| formula | symmetry | theory | result |
|---|---|---|---|
| Sc3GaO6 | R-3 | HSE06 | calculated smallest valence-to-conduction band separation at the same k-point 6.37 eV; calculated fundamental gap including spin–orbit effects 6.26 eV |
| MgAl2GeN4 | Pmn21 | HSE06 | calculated smallest valence-to-conduction band separation at the same k-point 4.85 eV |
| CaCo4(TeO3)4Cl2 | C2/c | r2SCAN+U+rVV10 | calculated smallest valence-to-conduction band separation at the same k-point 3.24 eV |
| TaNbO4 | I4_1 | HSE06 | calculated smallest valence-to-conduction band separation at the same k-point 1.50 eV |
| ilmenite-type lithium metaarsenate | - | HSE06 | calculated smallest valence-to-conduction band separation at the same k-point 6.12 eV |
| In2Te2S | R3m | HSE06 | calculated smallest valence-to-conduction band separation at the same k-point 1.35 eV |
| SnGeTe2 | R-3m | HSE06 | calculated smallest valence-to-conduction band separation at the same k-point 0.46 eV; calculated fundamental gap including spin–orbit effects 0.18 eV |
| NaAlSe2 | I4/mcm | HSE06 | calculated smallest valence-to-conduction band separation at the same k-point 3.50 eV |